DFT results

MgN2H6Br2 (space group Pnma) by r²SCAN+rVV10 -> electrons per atom (filled shells, N 2p) 4.4, band centre from the valence band top (filled shells, N 2p) -4.83 eV, electrons per atom (filled shells, H 1s) 0.5, band centre from the valence band top (filled shells, H 1s) -6.13 eV, electrons per atom (filled shells, Br 4p) 5.7, band centre from the valence band top (filled shells, Br 4p) -0.95 eV
Pd4Sc2LuSi4 (space group Immm) by r2SCAN -> electrons per atom (filled shells, Lu 5d) 2.2, band centre from the Fermi level (filled shells, Lu 5d) -2.90 eV, electrons per atom (filled shells, Lu 4f) 14, band centre from the Fermi level (filled shells, Lu 4f) -5.32 eV, electrons per atom (filled shells, Sc 3d) 1.9, band centre from the Fermi level (filled shells, Sc 3d) -2.36 eV
Ga2ZnPd4Ca (space group R-3m) by r2SCAN -> electrons per atom (filled shells, Pd 4d) 9.4, band centre from the Fermi level (filled shells, Pd 4d) -3.32 eV, electrons per atom (filled shells, Zn 3d) 10, band centre from the Fermi level (filled shells, Zn 3d) -7.55 eV, electrons per atom (filled shells, Ga 4s) 1.3, band centre from the Fermi level (filled shells, Ga 4s) -6.86 eV
Ti5Mn4In (space group P4/mmm) by r2SCAN -> electrons per atom (filled shells, Ti 3d) 2.9, band centre from the Fermi level (filled shells, Ti 3d) -1.78 eV, electrons per atom (filled shells, Mn 3d) 5.9, band centre from the Fermi level (filled shells, Mn 3d) -1.78 eV, electrons per atom (filled shells, In 5s) 1.1, band centre from the Fermi level (filled shells, In 5s) -6.45 eV
C2H7O8P2Yb (space group P-1) by r²SCAN+rVV10 -> electrons per atom (filled shells, Yb 5d) 1.2, band centre from the valence band top (filled shells, Yb 5d) -3.88 eV, electrons per atom (filled shells, Yb 4f) 13, band centre from the valence band top (filled shells, Yb 4f) -1.50 eV, electrons per atom (filled shells, H 1s) 0.5, band centre from the valence band top (filled shells, H 1s) -5.72 eV
FeV3Nb2 (space group P6_3/mmc) by r2SCAN -> electrons per atom (filled shells, Nb 4d) 4.3, band centre from the Fermi level (filled shells, Nb 4d) -1.95 eV, electrons per atom (filled shells, V 3d) 4.0, band centre from the Fermi level (filled shells, V 3d) -1.68 eV, electrons per atom (filled shells, Fe 3d) 6.8, band centre from the Fermi level (filled shells, Fe 3d) -2.38 eV
Ba8As5S (space group I-4) by r²SCAN+rVV10 -> electrons per atom (filled shells, S 3p) 5.4, band centre from the Fermi level (filled shells, S 3p) -2.36 eV
CrGaMgO4 (space group P4_122) by r²SCAN+U -> electrons per atom (filled shells, O 2p) 5.1, band centre from the valence band top (filled shells, O 2p) -3.04 eV
Mn5B3 (space group I4/mcm) by r2SCAN -> electrons per atom (filled shells, Mn 3d) 5.8, band centre from the Fermi level (filled shells, Mn 3d) -2.44 eV, electrons per atom (filled shells, B 2p) 2.7, band centre from the Fermi level (filled shells, B 2p) -4.39 eV
FeOF (iron oxyfluoride) (space group P4_12_12) by r²SCAN+U -> electrons per atom (filled shells, Fe 3d) 5.6, band centre from the valence band top (filled shells, Fe 3d) -5.54 eV, electrons per atom (filled shells, O 2p) 5.2, band centre from the valence band top (filled shells, O 2p) -2.35 eV, electrons per atom (filled shells, F 2p) 5.7, band centre from the valence band top (filled shells, F 2p) -4.30 eV
PbUO4 (space group Pbcm) by r2SCAN -> electrons per atom (filled shells, Pb 6s) 1.9, band centre from the valence band top (filled shells, Pb 6s) -5.66 eV, electrons per atom (filled shells, Pb 6p) 0.8, band centre from the valence band top (filled shells, Pb 6p) -3.45 eV, electrons per atom (filled shells, U 6d) 1.7, band centre from the valence band top (filled shells, U 6d) -3.76 eV
ZnRhYSi2 (space group I-4m2) by r2SCAN -> electrons per atom (filled shells, Y 4d) 2.3, band centre from the Fermi level (filled shells, Y 4d) -2.68 eV, electrons per atom (filled shells, Rh 4d) 8.5, band centre from the Fermi level (filled shells, Rh 4d) -2.80 eV, electrons per atom (filled shells, Zn 3d) 9.9, band centre from the Fermi level (filled shells, Zn 3d) -7.81 eV
ordered ZnGa4.5Al0.5 (space group P4/mmm) by r2SCAN -> electrons per atom (filled shells, Al 3p) 2.0, band centre from the Fermi level (filled shells, Al 3p) -4.24 eV
ordered LaIn0.5Al2.5 (space group Amm2) by r2SCAN -> electrons per atom (filled shells, In 5p) 2.0, band centre from the Fermi level (filled shells, In 5p) -2.89 eV, electrons per atom (filled shells, Al 3p) 2.0, band centre from the Fermi level (filled shells, Al 3p) -2.84 eV
Pd4Y3 (space group R-3) by r2SCAN -> electrons per atom (filled shells, Y 4d) 1.9, band centre from the Fermi level (filled shells, Y 4d) -2.61 eV, electrons per atom (filled shells, Pd 4d) 9.3, band centre from the Fermi level (filled shells, Pd 4d) -3.33 eV
IrNi6Fe3 (space group P2_1/m) by r2SCAN -> electrons per atom (filled shells, Fe 3d) 6.6, band centre from the Fermi level (filled shells, Fe 3d) -3.32 eV, electrons per atom (filled shells, Ni 3d) 8.8, band centre from the Fermi level (filled shells, Ni 3d) -2.45 eV, electrons per atom (filled shells, Ir 5d) 8.1, band centre from the Fermi level (filled shells, Ir 5d) -3.81 eV